First-principles data

With r2SCAN+rVV10, we obtain for a zero-bias junction of FE Hf0.5Zr0.5O2(001) (Pca2_1) with Ti-terminated TiN(111) on both sides (8 cation planes thick, ordered alloy, rock-salt TiN strained to fit the film, abrupt single-domain model, polarization counted from cubic fluorite, with Y in place of all the outermost cations and 1/2 O removed for each outermost cation at its top interface, at the bottom electrode) (remark: this method missed its lab check; includes any change in the interface's bonding) a change in the electron barrier on polarization switching (pointing away from the electrode minus toward it) of 0.45 eV and an effective screening length of 0.047 Å.

With LDA on r2SCAN+rVV10 geometries, we obtain for a ferroelectric Pca2_1 Hf0.5Zr0.5O2(001) film sandwiched between Mo(110) electrodes under short-circuit conditions (8 cation planes thick, ordered alloy, bcc Mo strained to fit the film, abrupt single-domain model, polarization counted from cubic fluorite, with W in place of the metal of the electrode's first plane at its top interface, at the bottom electrode) (remark: the same calculation in r2SCAN+rVV10 missed its lab check; includes any change in the interface's bonding) a change in the electron barrier on polarization switching (pointing away from the electrode minus toward it) of -0.04 eV.

With PBEsol on r2SCAN+rVV10 geometries, we obtain for a shorted capacitor of polar (Pca21) Hf0.5Zr0.5O2 (001) between Ta-ended TaN(111) electrodes (8 cation planes thick, ordered alloy, rock-salt TaN strained to fit the film, abrupt single-domain model, polarization counted from cubic fluorite, with 1 O added for each outermost cation at its top interface, at the top electrode) (remark: the same calculation in r2SCAN+rVV10 missed its lab check; an electrode reconstructed; includes any change in the interface's bonding) a change in the electron barrier on polarization switching (pointing away from the electrode minus toward it) of 0.08 eV.